Simulation summary

Calculations on a surface Hf atom (bonded to 5 O and F, and to N of the adsorbate; 3.3 Å below the adsorbate-free surface's top heavy atom) beside intact adsorbed pyridine on amorphous HfO2 surface with F at an areal density of 6.7 atoms/nm² (coverage 0.84 per nm²) with r2SCAN ΔSCF on r2SCAN+rVV10 geometries (remark: its lab check passed, but had no case like this; one small patch, and a learned potential made the glass; the surface is metastable, as it has a lower form; less sure for a transition metal in a compound) yield a Hf 4f7/2 BE shift from the substrate signal of 0.68 eV, an initial-state term of ΔEB(Hf 4f7/2) relative to the substrate line of 0.60 eV and a final-state (screening) contribution to the Hf 4f7/2 binding energy shift from the substrate line of 0.08 eV.
With PBEsol ΔSCF on r2SCAN+rVV10 geometries, we obtain for a Hf atom (bonded to 3 N and 5 C, and to O of the surface) of intact adsorbed HfCp(NMe2)3 on dried amorphous SiO2, with strained, exposed Si and 1.4 free OH per nm² (coverage 0.69 per nm²) (remark: not checked against measurements; one small patch, and a learned potential made the glass; the surface is metastable, as it has a lower form; partly dissociated, with a bond stretched by over 18%; less sure for a transition metal in a compound) a Hf 4f7/2 core-level shift relative to Hf bonded to 3 N and 5 C in gas-phase HfCp(NMe2)3 of 1.90 eV.
With PBEsol ΔSCF on r2SCAN+rVV10 geometries, we obtain for a Hf atom (bonded to 4 F, and to O of the surface) of intact adsorbed HfF4 on Ru(0001), with a quarter layer of O in hcp hollows (2×2) (coverage 0.99 per nm²) (remark: not checked against measurements; less sure for a transition metal in a compound) a Hf 4f7/2 binding energy shift relative to Hf bonded to 4 F in gas-phase HfF4, with the work function of the adsorbate-free surface added of -3.38 eV.
With HSE06 ΔSCF on r2SCAN+rVV10 geometries, we obtain for a Hf atom (bonded to 3 N and 5 C, and to 2 O of the surface) of intact adsorbed HfCp(NMe2)3 on clean m-ZrO2(-111) (coverage 0.75 per nm²) (remark: not checked against measurements; less sure for a transition metal in a compound) a Hf 4f7/2 core-level shift relative to Hf bonded to 3 N and 5 C in gas-phase HfCp(NMe2)3 of 0.67 eV.